crystal; space group; case; theory; remark; result
hexagonal TiPdGe; P6̄2m; -1% uniaxial strain along [11-20]; PBEsol; without LO-TO splitting; highest optical phonon frequency at Γ 269 1/cm
tetragonal AlHCl; I4/mmm; -; r²SCAN; -; volume per atom 26.8 Å³/atom
monoclinic As₃PTe₆; Pm; -; HSE12s; doubtful: the cells may differ in a second way, such as a distortion that only some of them made, so their differences needn't come from the stated change; calculated band gap 0.30 eV
tetragonal BaCuGa; P4/nmm; -; PBEsol; -; "⟨dNN⟩ 2.761 Å; lattice parameter a 4.355 Å; avg. NN distance at the Cu site (4 neighbors) 2.477 Å"
rhombohedral NaIrSSe; R3m; -; PET-OMAD-S (machine-learned potential); -; lowest optical-branch frequency at the BZ center (negative for an imaginary mode) 111.0 1/cm
cubic Ba₂ZrMnO₆; Fm3̄m; -; PBEsol+DMFT; not the ground state; "maximum PM-phase persistent d-shell moment 2.978 μ_B; largest unscreened (instantaneous) d-shell local moment 3.180 μ_B"
orthorhombic ordered Ba₀.₅Sr₀.₅Ru₂GeAs₀.₅P₀.₅; Amm2; -; PBEsol; -; "speed of sound (longitudinal, polycrystalline) 4.576 km s⁻¹; speed of sound (shear waves, polycrystal) 2.749 km s⁻¹; elastic Debye temperature θD 338.6 K"
orthorhombic CdBe₃S₃Se; Pmm2; -; HSE06; without LO-TO splitting; highest optical phonon frequency at Γ 621 1/cm